PET-OMat-S (machine-learned potential) gives Au8Mg3 in C2/m a bulk modulus of 107 GPa.